Simulation summary

Within r2SCAN, the Te_As defect (site 1 of 2) in ordered InP₀.₂₅As₀.₇₅ [Pmm2] (1 in every 12 substituted) (remark: doubtful: it includes the strain energy of another functional's geometry) is found to have a substitutional energy of 0.8 eV.

The Sn_Pb defect in B1 lead selenide (1 in every 16 substituted) was studied in PET-OMat-S (machine-learned potential), where its substitutional energy equals 0.3 eV.

Within PBE, Ge substituting for P in In4AsP3 [P-43m] (1 in 12) (remark: doubtful) is found to have a substitutional energy of 1.3 eV.

The Al_Nb defect in TaNbSe₂Te₂ [P6̄m2] (1 in every 4 substituted) was studied in SevenNet-0 (machine-learned potential) (remark: doubtful: it includes the strain energy of another functional's geometry), where its substitutional energy equals 1.4 eV.

Within SevenNet-0 (machine-learned potential), the In_Cd defect (site 2 of 3) in Cd₃HgZn₂S₆ [Cm] (1 in every 9 substituted) is found to have a substitutional energy of -0.2 eV.

Within PBE+D3(BJ), Bi substituting for Te (site 1 of 4) in WMoS2Te2 [P3m1] (1 in 12) is found to have a substitutional energy of 1.3 eV.

The Ge_Si defect (site 2 of 2) in Pd₂Si (palladium silicide) [P31m] (1 in every 9 substituted) was studied in PBEsol, where its substitutional energy equals 0.8 eV.

The Mn_Si defect in ordered Si₀.₅Ge₀.₅ [P6̄m2] (1 in every 18 substituted) was studied in PET-OMat-S (machine-learned potential), where its substitutional energy equals 1.8 eV.

Within optB88-vdW, Sb substituting for W in WTaSe3Te [P3m1] (1 in 4) (remark: doubtful: it includes the strain energy of another functional's geometry) is found to have a substitutional energy of 3.1 eV.

Within PET-OMAD-S (machine-learned potential), Pt substituting for Ru in LaRu2Si2 [I4/mmm] (1 in 10) is found to have a substitutional energy of -0.9 eV.

The Ag_Ti defect in ordered Hf₀.₅Ti₀.₅Si [Pmc2₁] (1 in every 8 substituted) was studied in MACE-MPA-0 (machine-learned potential), where its substitutional energy equals 2.7 eV.

The P_Sb defect (site 2 of 2) in Ga₃AsSb₂ [P3m1] (1 in every 8 substituted) was studied in PBEsol, where its substitutional energy equals -0.4 eV.

Within r2SCAN, the Ge_Al defect (site 2 of 4) in GaAl₂N₃ [Cm] (1 in every 8 substituted) (remark: doubtful: it includes the strain energy of another functional's geometry) is found to have a substitutional energy of 5.3 eV.

Within PBE+D3, Pb substituting for In in CuPt-ordered InAlP2 [R3m] (1 in 7) (remark: doubtful: it includes the strain energy of another functional's geometry) is found to have a substitutional energy of 1.6 eV.

Within PBEsol, the Mo_Nb defect (site 2 of 3) in ordered Ta₀.₅Nb₀.₅C [P1] (1 in every 6 substituted) is found to have a substitutional energy of 1.4 eV.

Within PBEsol, the Fe_Ga defect in a sheet of GaSe (gallium selenide) (1 in every 18 substituted) is found to have a substitutional energy of 2.2 eV.